Simulation summary

Q: What does optB86b-vdW give for SrAuZn [#74]?
A: The calculated E_gap is 0.0 eV.

Q: What does hybrid DFT (HSE06) give for CsPbO6I [P312]?
A: The calculated Eg^dir is 3.267 eV.

Q: What does DFT-PBEsol give for HgZnSeTe [R3m]?
A: The unit-cell parameter a is 4.285 Å, the c-axis lattice parameter is 21.32 Å, the ρ is 6.943 g/cc and the nearest-neighbor distance averaged over all atoms is 2.590 Å.

Q: What does DFT (r2SCAN) give for AuGaSn [#216] (using the NiGaSn cell parameters)?
A: The nearest-neighbor distance averaged over all atoms is 2.559 Å and the avg. NN distance at the Au site (8 neighbors) is 2.559 Å.

Task: estimate the PET-OMAD-S (machine-learned potential) result for La2Pd2GeAs [P-6m2].
Answer: c44 29.35 GPa, Poisson's ratio (Voigt–Reuss–Hill average) 0.357, longitudinal wave speed cL in a polycrystal 4.008 km s⁻¹, S-wave velocity of the polycrystalline material 1.888 km s⁻¹ and θD from elastic constants 226.0 K

Q: What does AM05 give for ZnCd2HgS3Se [Pm]?
A: The E_f is -0.5 eV/atom.

Q: What does PET-OMAD-S (machine-learned potential) give for Hf2GaC [#194]?
A: The shear modulus (VRH average) is 90.09 GPa, the Young's modulus E in the Hill approximation is 220.3 GPa, the c11 is 261.3 GPa, the c12 is 74.81 GPa, the c13 is 76.88 GPa and the c33 is 216.1 GPa.

Task: estimate the LAK result for LiCaCoH6 [#216].
Answer: calculated E_gap 2.8 eV

Task: estimate the DFT-PBEsol result for GaAl5P3As3 [#156].
Answer: directional harmonic mean hole mass ⟨1/mh*⟩⁻¹ 0.260 m_e, shear modulus (VRH average) 41.97 GPa, Young's modulus E in the Hill approximation 107.0 GPa, c11 141.2 GPa and c12 54.75 GPa

Q: What does DFT-PBEsol give for Cd2HgZnSe4 [#8] (-1.6% isotropic strain within the (001) plane) (remark: doubtful: the gap is so narrow that the bands may be crossed or inverted)?
A: The calculated Eg^dir is 0.113 eV.

Q: What does DFT (LDA) give for NiAlGe [#216] (+2.4% strain applied along the [110] axis)?
A: The volume is 14 Å³/atom.

Task: estimate the PBEsol+D3(BJ) result for MgHgO2 [#166].
Answer: volume 13 Å³/atom